1. CuAsO4 (I-4, tetragonal), neutral antisite copper on the arsenic sublattice, supercell of 24 atoms: HSE06 mean radial shift ⟨Δr⟩ of the defect's first neighbours (negative if inward) 0.146 angstrom, max. displacement of host atoms 0.154 angstrom
2. Lu2TaNbO8 (P2), neutral Lu vacancy (site 2 of 2), 24-atom cell: HSE06 mean radial shift ⟨Δr⟩ of the defect's first neighbours (negative if inward) 0.151 angstrom, max. displacement of host atoms 0.312 angstrom
3. Nb5S2 (niobium sulfide) (I4/mmm, tetragonal), neutral niobium vacancy (4-fold site), supercell of 35 atoms: r2SCAN mean radial shift ⟨Δr⟩ of the defect's first neighbours (negative if inward) -0.046 angstrom, max. displacement of host atoms 0.109 angstrom
4. Li2TlAlSe4 (lithium thallium aluminum selenide) (I-4, tetragonal), neutral lithium vacancy (site 1 of 2), supercell of 32 atoms: r2SCAN mean radial shift ⟨Δr⟩ of the defect's first neighbours (negative if inward) -0.086 angstrom, max. displacement of host atoms 0.088 angstrom
5. MgPtAs (magnesium platinum arsenide) (F-43m, cubic), neutral antisite magnesium on the platinum sublattice, supercell of 48 atoms: r2SCAN mean radial shift ⟨Δr⟩ of the defect's first neighbours (negative if inward) 0.152 angstrom, max. displacement of host atoms 0.247 angstrom
6. AuGeAs2 (I-42d, tetragonal), neutral arsenic vacancy, supercell of 32 atoms: r2SCAN mean radial shift ⟨Δr⟩ of the defect's first neighbours (negative if inward) 0.028 angstrom, max. displacement of host atoms 0.404 angstrom
7. Sr2CaNbO6 (strontium calcium niobium oxide) (P21/c, monoclinic), neutral niobium vacancy, supercell of 40 atoms: r2SCAN mean radial shift ⟨Δr⟩ of the defect's first neighbours (negative if inward) -0.296 angstrom, max. displacement of host atoms 1.880 angstrom
8. V2Mo2Al3 intermetallic (R-3m, rhombohedral), neutral molybdenum vacancy, supercell of 28 atoms: r2SCAN (remark: doubtful: the result may have an error that comes from the set-up or the analysis) mean radial shift ⟨Δr⟩ of the defect's first neighbours (negative if inward) -0.017 angstrom
9. Y2Nb2C3 (yttrium niobium carbide) (P-1, triclinic), neutral carbon vacancy (next to 3 Nb and 3 Y), supercell of 35 atoms: r2SCAN mean radial shift ⟨Δr⟩ of the defect's first neighbours (negative if inward) 0.076 angstrom, max. displacement of host atoms 0.156 angstrom
10. SnSi3C2Ge2 (P3m1, trigonal), neutral antisite germanium on the silicon sublattice (site 1 of 6), supercell of 48 atoms: r2SCAN mean radial shift ⟨Δr⟩ of the defect's first neighbours (negative if inward) 0.060 angstrom, max. displacement of host atoms 0.060 angstrom
11. Hf2TiC3 (P-3m1), neutral Hf vacancy (site 2 of 2), 48-atom cell: r2SCAN (remark: doubtful: the cell's symmetry or starting geometry may have kept it from a lower structure) mean radial shift ⟨Δr⟩ of the defect's first neighbours (negative if inward) 0.082 angstrom, max. displacement of host atoms 0.085 angstrom
12. TiTaCo2 intermetallic (P4/mmm, tetragonal), neutral antisite titanium on the tantalum sublattice, supercell of 32 atoms: r2SCAN mean radial shift ⟨Δr⟩ of the defect's first neighbours (negative if inward) -0.002 angstrom, max. displacement of host atoms 0.018 angstrom
13. CsMgAgS2 (cesium magnesium silver sulfide) (Cmme, orthorhombic), neutral antisite magnesium on the silver sublattice, supercell of 30 atoms: r2SCAN mean radial shift ⟨Δr⟩ of the defect's first neighbours (negative if inward) 0.091 angstrom, max. displacement of host atoms 0.097 angstrom
14. Ga3Al2P3Sb2 (Cm), neutral P-on-Al antisite, 30-atom cell: r2SCAN mean radial shift ⟨Δr⟩ of the defect's first neighbours (negative if inward) 0.040 angstrom, max. displacement of host atoms 0.246 angstrom
15. Ti2CoNi2Si10 (titanium cobalt nickel silicide) (R-3m, rhombohedral), neutral nickel vacancy, supercell of 45 atoms: r2SCAN mean radial shift ⟨Δr⟩ of the defect's first neighbours (negative if inward) -0.072 angstrom, max. displacement of host atoms 0.212 angstrom
16. Zr2Ti4MoN7 (P-1), neutral N vacancy (next to 2 Mo and 4 Ti), 42-atom cell: r2SCAN mean radial shift ⟨Δr⟩ of the defect's first neighbours (negative if inward) -0.074 angstrom, max. displacement of host atoms 0.189 angstrom
17. Hf2MoRu (P4/mmm), neutral Hf-on-Ru antisite, 32-atom cell: r2SCAN mean radial shift ⟨Δr⟩ of the defect's first neighbours (negative if inward) 0.100 angstrom, max. displacement of host atoms 0.125 angstrom
18. PBr5 (Pbcm), neutral Br vacancy (site 1 of 4), 48-atom cell: PBEsol mean radial shift ⟨Δr⟩ of the defect's first neighbours (negative if inward) -0.161 angstrom, max. displacement of host atoms 0.168 angstrom
19. YNiBi intermetallic (I-4m2, tetragonal), neutral antisite yttrium on the bismuth sublattice, biaxial ε∥ = +2% on (001), 24 atoms/cell: PBEsol mean radial shift ⟨Δr⟩ of the defect's first neighbours (negative if inward) -0.053 angstrom, max. displacement of host atoms 0.069 angstrom
20. Na2AcYSe4 (sodium actinium yttrium selenide) (P2/m, monoclinic), neutral actinium vacancy, supercell of 32 atoms: r2SCAN mean radial shift ⟨Δr⟩ of the defect's first neighbours (negative if inward) -0.067 angstrom, max. displacement of host atoms 0.206 angstrom
21. CaYRhPd intermetallic (F-43m, cubic), neutral antisite palladium on the calcium sublattice, supercell of 32 atoms: r2SCAN mean radial shift ⟨Δr⟩ of the defect's first neighbours (negative if inward) -0.047 angstrom, max. displacement of host atoms 0.139 angstrom
22. Zn7MgSeTe7 (Cm, monoclinic), neutral zinc vacancy (site 1 of 7), supercell of 32 atoms: r2SCAN mean radial shift ⟨Δr⟩ of the defect's first neighbours (negative if inward) -0.104 angstrom, max. displacement of host atoms 0.220 angstrom
23. Ni6Sb (nickel antimonide) (P4/mmm, tetragonal), neutral antisite antimony on the nickel sublattice (site 1 of 3), supercell of 28 atoms: r2SCAN mean radial shift ⟨Δr⟩ of the defect's first neighbours (negative if inward) 0.077 angstrom, max. displacement of host atoms 0.079 angstrom
24. In3PAs2 (P63mc), neutral P vacancy, 36-atom cell: r2SCAN mean radial shift ⟨Δr⟩ of the defect's first neighbours (negative if inward) -0.267 angstrom, max. displacement of host atoms 0.604 angstrom